DFT results

Q: What does r2SCAN give for ZrHfGe2Sb2 in P4mm, #99?
A: The ħω_p (intraband, unscreened) is 4.52 eV, the lowest of the three principal unscreened plasma energies is 2.50 eV, the energy of the lowest-lying plasmon is 17.53 eV, the solar energy absorption of an opaque layer is 49 %, the visible light transmittance of a 10 nm film is 21 % and the width of the photon-energy range with hyperbolic dispersion is 0.00 eV.

Task: estimate the r2SCAN result for Sn3Au2Ca2 in C2/m, #12.
Answer: ħω_p (intraband, unscreened) 5.27 eV, lowest of the three principal unscreened plasma energies 4.27 eV, energy of the lowest-lying plasmon 12.19 eV, negative of the ratio of the real to the imaginary part of the permittivity at 633 nm 0.49, solar energy absorption of an opaque layer 34 % and visible light transmittance of a 10 nm film 28 %

Q: What does r2SCAN give for Zn2AuMg in Cmcm, #63?
A: The ħω_p (intraband, unscreened) is 6.90 eV, the lowest of the three principal unscreened plasma energies is 5.24 eV, the energy of the lowest-lying plasmon is 10.11 eV, the negative of the ratio of the real to the imaginary part of the permittivity at 633 nm is 1.1, the solar energy absorption of an opaque layer is 21 % and the visible light transmittance of a 10 nm film is 20 %.

Q: What does r2SCAN give for La3Zn8In3 in Immm?
A: The ħω_p (intraband, unscreened) is 3.50 eV, the lowest of the three principal unscreened plasma energies is 2.53 eV, the energy of the lowest-lying plasmon is 12.34 eV, the negative of the ratio of the real to the imaginary part of the permittivity at 633 nm is 0.39, the solar energy absorption of an opaque layer is 35 % and the visible light transmittance of a 10 nm film is 21 %.